With r2SCAN, we obtain for monoclinic Ag5AuF4 in Cm a ∂Eg/∂p of -43.9 meV/GPa, a computed band gap volume deformation potential of 3.18 eV, a computed dE_g^dir/d ln V of 3.13 eV and a modulus of hydrostatic compression of 72.3 GPa.
Calculations on rhombohedral CuAsCl in R-3m with r2SCAN+SOC yield a r2SCAN band gap with spin-orbit coupling of 0.29 eV.
Calculations on tetragonal ZnGa4Al15 in P4/mmm with r2SCAN yield a NN Al–Al separation of 2.80 Å, a Zn–Al nearest-neighbor distance of 2.80 Å and a Ga–Al nearest-neighbor distance of 2.83 Å.
Calculations on tetragonal CeNBr in P4/nmm with r2SCAN+rVV10 shifted to the HSE06 gap yield a computed offset of the absorption onset above the band gap of 0.01 eV, a direct absorption edge (α = 10 μm⁻¹) of 2.56 eV, an absorption coefficient at 589 nm from direct transitions of 0.00 per μm and a photovoltaic efficiency limit of a 0.5 μm film from direct optical transitions of 12.0 %.
Calculations on orthorhombic Fe2HfSi in Cmcm with r2SCAN yield a modulus of the Fe atomic spin moment with SO coupling of 2.31 μB.
With r2SCAN+rVV10, we obtain for monoclinic LaAgGeTe3 in P21/m a conduction-band density-of-states effective mass of 0.87 mₑ, an effective conduction band density of states (300 K) of 2e+19 per cm³, an energy separation to the next conduction band of 0.00 eV, a hole effective mass of 0.57 mₑ, a hole DOS effective mass of 0.81 mₑ and a NV (300 K) of 1.8e+19 per cm³.
With r2SCAN, we obtain for orthorhombic Sr2Pd2Si in Fdd2 an electric field gradient Vzz at Sr of -7.62 ×10²¹ V/m², a Sr quadrupolar asymmetry parameter ηQ of 0.79, a magnitude of the Sr quadrupole coupling constant of 56.2 MHz, a max. NQR freq. (Sr) of 8.88 MHz, an electric field gradient Vzz at Pd of -14.0 ×10²¹ V/m² and a Pd quadrupolar asymmetry parameter ηQ of 0.77.
With r2SCAN, we obtain for Mg2Co3Ga in P63/mmc an average volume per atom of 14 Å³ per atom.
Calculations on orthorhombic Sc3CoGa in Fmmm with r2SCAN yield a per-atom electron population of the occupied Ga(4p) states of 2.7 and a band center ε_4p − EF of occupied Ga states of -2.47 eV.
With r2SCAN, we obtain for rhombohedral La2CS in R-3m a bare plasma frequency ωpl of 0.56 eV, an rms band velocity at the Fermi level of 2.23 ×10⁵ m/s, an electrical resistivity times electron MFP of 389 ×10⁻¹⁶ Ω m², a smallest intraband plasma frequency of 0.54 eV, a largest principal plasma frequency of 0.57 eV and a resistivity–mean free path product along the best axis of 376 ×10⁻¹⁶ Ω m².
Calculations on orthorhombic YZr2Cu4Si4 in Immm with r2SCAN yield an average volume per atom of 15 Å³ per atom.
Calculations on Sc6NiAl2 in P-62m with r2SCAN yield a density of electronic states at εF of 0.73 per eV per atom.
With r2SCAN, we obtain for orthorhombic Ti2Ge in Pnma an electric field gradient Vzz at Ge of -5.31 ×10²¹ V/m², a Ge quadrupolar asymmetry parameter ηQ of 0.02, a magnitude of the Ge quadrupole coupling constant of 25.2 MHz and a max. NQR freq. (Ge) of 4.20 MHz.
Calculations on monoclinic Hg2TeO4 in C2/c with r2SCAN+rVV10 yield a mean Bader atomic volume of mercury of 26.0 Å^3, a mean Bader atomic volume of tellurium of 8.7 Å^3 and a mean Bader atomic volume of oxygen of 13.8 Å^3.
With r2SCAN, we obtain for triclinic Sr2AgIrO6 in P-1 a per-atom electron population of the occupied Ag(4d) states of 9.4, a silver 4d band centre (filled states only, valence band top at zero) of -3.44 eV, a per-atom electron population of the occupied Ir(5d) states of 6.0, an iridium 5d band centre (filled states only, valence band top at zero) of -5.16 eV, a per-atom electron population of the occupied O(2p) states of 5.0 and an oxygen 2p band centre (filled states only, valence band top at zero) of -2.92 eV.
With r2SCAN+rVV10, we obtain for orthorhombic ScAlSe3 in Pnma an average Bader charge of Sc of 1.81 e, an average Bader charge of Al of 2.23 e and an average Bader charge of Se of -1.34 e.